- clean TiN(100) surface, reaction [C4H7O]* + Mo(NtBu)2(NMe2)2 → NMe2* + [C4H7O]Mo(NtBu)2(NMe2)* (Mo(NtBu)2(NMe2)2 = bis(tert-butylimido)bis(dimethylamido)molybdenum) at a full inhibitor layer of butanal (bound by butanal → C4H7O* + ½ H2; 5.6 per nm²), less one molecule per cell,, 1.78 nm² surface unit cell, gas-phase pressure of 10 Pa: transition-state theory on rev-vdW-DF2//r2SCAN+rVV10 (remark: not checked against measurements; a product has no bond to the surface, and might desorb; an unconfirmed saddle; other bonds change too; with estimated vibrations) log10 of the reverse rate constant in s⁻¹ (250 °C) -5.4